Crystal & Space group & Case & experiment & Method & Result \\
\hline
orthorhombic Ge$_{5}$Si$_{3}$O$_{16}$ & Cmmm & - & - & AFQMC on the volume (with the RPA's size correction) & V$_{0}$ (AFQMC) 8.72 A^3/atom; auxiliary-field quantum Monte Carlo correction to the volume 0.0 %; B$_{AFQMC}$ 264 GPa \\
CaGeP2 & I-42d & - & - & r²SCAN & energy of the α-NaFeO$_{2}$-type polymorph relative to this structure 272 meV atom⁻¹ \\
monoclinic Cs$_{8}$MoAs$_{14}$S$_{4}$(11$\bar{2}$) surface & C2 & - & - & r²SCAN+rVV10 & specific surface energy 0.23 J/m^2 \\
NaLiSrS2 & P3m1 & - & - & r²SCAN+rVV10 & incompressibility 43 GPa \\
tetragonal copper(II) metaborate & I$\bar{4}$2d & - & optical gap = 3.8 eV (onset of charge-transfer absorption; weaker crystal-field absorption at 1.35-2.5 eV) & r²SCAN+U+rVV10 & calculated electronic band gap 2.08 eV \\
orthorhombic BeB$_{2}$C$_{2}$ & Pmc2$_{1}$ & - & - & derived from r²SCAN and from AFQMC on cohesion (with the RPA's size correction) & cohesive energy density (CED) by auxiliary-field QMC 0.789 eV/Å³ \\
orthorhombic NbReCo & Imma & - & - & r²SCAN & E$_{f}$ -0.15 eV per atom \\
tetragonal Fe$_{13}$Co$_{2}$Rh$_{5}$ & I4/mmm & - & - & r²SCAN & volume per atom 12.5 A^3/atom \\
stibnite Sb2S3 & Pnma & - & band gap = 1.72 eV (orthorhombic, 298 K, direct) & DD-r²SCANH with spin-orbit coupling & calculated electronic band gap 1.81 eV \\
Ba2HfReN5 & Imma & - & - & PET-MAD, harmonic, on a structure that the potential relaxed and DFT didn't & lowest Γ-point optical phonon frequency from a machine-learned potential (negative if imaginary) 43 cm^-1; highest zone-centre mode wavenumber from an ML force field neglecting LO/TO splitting 947 cm^-1; MLIP-predicted frequency of the softest cell-doubling mode (negative for an unstable mode) -22 cm^-1; imaginary soft-mode frequency from an ML potential (most negative value, 0 if none) -22 cm^-1; MLIP maximum phonon frequency 948 cm^-1 \\
TlFeO3 & P63/mmc, hexagonal & - & - & r²SCAN+rVV10 & calculated electronic band gap 0.57 eV \\
monoclinic B$_{5}$C$_{38}$N$_{5}$ & Cm & - & - & r²SCAN & density ρ 2.17 g cm⁻³; energy above the convex hull of competing phases 47 meV atom⁻¹; crystal binding energy relative to isolated atoms 7.41 eV per atom \\
tetragonal LiCuIn$_{2}$Te$_{4}$ & I$\bar{4}$ & - & - & r²SCAN+rVV10 & shear modulus 16 GPa; modulus of elasticity in tension 42 GPa \\
monoclinic CrV$_{2}$O$_{6}$ & Pc & - & - & r²SCAN+U & density ρ 4.64 g cm⁻³; energy above the convex hull of competing phases 30 meV atom⁻¹ \\
LiSi3BO8 & P1 & - & - & HSE & volume per atom 11.6 A^3/atom \\
trigonal ZnSnSe$_{2}$ & P3m1 & - & - & r²SCAN+rVV10 & density ρ 5.71 g cm⁻³; energy above the convex hull of competing phases 36 meV atom⁻¹; crystal binding energy relative to isolated atoms 3.26 eV per atom; D(E$_{F}$) 0.04 per eV per atom \\
tetragonal Fe$_{2}$RuGe$_{7}$(112) surface & I4/mmm & - & - & r²SCAN & workfunction 4.52 eV \\
triclinic Li$_{4}$Ni$_{3}$Mn$_{3}$Nb$_{2}$O$_{16}$ & P1 & - & - & r²SCAN+U & E$_{f}$ -2.15 eV per atom \\
K$_{5}$RbSi$_{6}$B$_{18}$ & P$\bar{3}$m1 & - & - & r²SCAN & volume per atom 13.1 A^3/atom \\
monoclinic BiNb$_{2}$O$_{7}$ & Cc & - & - & r²SCAN+rVV10 & E$_{f}$ -2.39 eV per atom \\
orthorhombic Ti$_{3}$Pt$_{5}$ & Amm2 & - & - & r²SCAN & net magnetization 0.00 μB/atom \\
tetragonal Sc$_{2}$ZrFe$_{4}$Ru$_{2}$Sb$_{3}$ & I4/mmm & - & - & GGA-PBEsol & incompressibility 187 GPa \\
Ru5B2 & P63/mmc & - & - & r²SCAN & volume per atom 11.6 A^3/atom \\
monoclinic Cu$_{2}$PtMoO$_{6}$ & C2 & no spin & - & r²SCAN & volume per atom 13.8 A^3/atom \\
hexagonal Hg$_{2}$Zn$_{3}$Te$_{5}$ & P$\bar{6}$m2 & - & - & r²SCAN+rVV10 & calculated electronic band gap 0.00 eV \\
MgHf2Ta2N6H2 & R-3m & - & - & r²SCAN & calculated E$_{g}$ (direct) 1.47 eV \\
orthorhombic FeVO$_{3}$ & Pna2$_{1}$ & - & - & r²SCAN+U & incompressibility 187 GPa \\
trigonal PdIn$_{2}$SiSe$_{6}$ & P3$_{1}$ & - & - & r²SCAN+rVV10 & E$_{f}$ -0.52 eV per atom \\
orthorhombic Zr$_{5}$C$_{4}$Sb(100) surface & Pmma & - & - & r²SCAN & workfunction 5.31 eV \\
orthorhombic LiTa$_{3}$N$_{4}$ & Pnnm & - & - & r²SCAN with spin-orbit coupling & E$_{inv}$ (r2SCAN, negative for inverted bands) -0.79 eV \\
cubic Mg$_{4}$B$_{6}$O$_{13}$ & I$\bar{4}$3m & - & - & r²SCAN & E$_{f}$ -2.77 eV per atom \\
orthorhombic BaNi$_{2}$Cu$_{2}$Au$_{2}$ZnSn$_{2}$ & Immm & - & - & r²SCAN & E$_{f}$ -0.33 eV per atom \\